Calculated properties

- amorphous InGaZnO₄ with a low mass density of 5.24 g cm⁻³, In atom (neighbours O at 2.07, 2.09, 2.20, 2.22 and 2.32 Å; nearest metal Zn at 2.82 Å; 5.71 Å from the defect) at an O vacancy holding one H (charge 0; as H on metal; the missing O was bonded to 1 In, 1 Ga and 1 Zn; nearest metals Zn at 2.1 Å, Ga at 2.2 Å, In at 2.3 Å, Zn at 2.8 Å and In at 3.0 Å): DFT-r2SCAN (remark: a learned potential made the glass; this form is never the stable one in HSE06) integrated s spin density within the atom's PAW sphere 0.002 electrons, p-orbital spin population in the atom's PAW sphere 0.000 electrons, atomic d spin population ρ_d within the PAW radius 0.000 electrons
- amorphous multicomponent oxide with In, Ga and Zn cations in a mole ratio of 2:1:1, Zn atom (neighbours O at 1.93, 1.96, 2.02 and 2.19 Å; nearest metal In at 2.96 Å; 2.16 Å from the defect) at an O vacancy (charge +1; the missing O was bonded to 3 In and 1 Zn; nearest metals In at 2.1 Å, Zn at 2.2 Å, In at 2.2 Å, In at 2.6 Å and Ga at 3.3 Å): HSE06 on r2SCAN geometries (remark: a learned potential made the glass; it may ionize in a larger cell; this form is never the stable one in HSE06) integrated s spin density within the atom's PAW sphere 0.009 electrons, p-orbital spin population in the atom's PAW sphere 0.005 electrons, atomic d spin population ρ_d within the PAW radius 0.003 electrons
- amorphous Ga-Zn oxide (Ga:Zn = 1:5), Zn atom (neighbours O at 1.85, 2.02 and 2.07 Å; H at 1.67 Å; nearest metal Ga at 2.75 Å; 1.67 Å from the defect) at interstitial H (charge 0; as H on metal; nearest metals Zn at 1.7 Å, Zn at 1.8 Å, Zn at 3.1 Å, Zn at 3.3 Å and Ga at 3.3 Å): HSE06 on r2SCAN geometries (remark: a learned potential made the glass; the structure isn't a minimum in HSE06; this form is never the stable one in HSE06) integrated s spin density within the atom's PAW sphere 0.002 electrons, p-orbital spin population in the atom's PAW sphere 0.022 electrons, atomic d spin population ρ_d within the PAW radius 0.038 electrons
- amorphous In-Ga oxide (In:Ga = 3:1), Ga atom (neighbours O at 1.83, 1.84 and 1.84 Å; nearest metal Ga at 2.92 Å; 1.72 Å from the defect) with the most spin in its sphere at an O vacancy (charge +1; the missing O was bonded to 1 In and 2 Ga; nearest metals Ga at 1.7 Å, Ga at 2.2 Å, In at 2.2 Å, In at 3.2 Å and Ga at 3.2 Å): LAK on r2SCAN geometries (remark: a learned potential made the glass; this form is never the stable one in HSE06) integrated s spin density within the atom's PAW sphere 0.089 electrons, p-orbital spin population in the atom's PAW sphere 0.108 electrons, atomic d spin population ρ_d within the PAW radius 0.008 electrons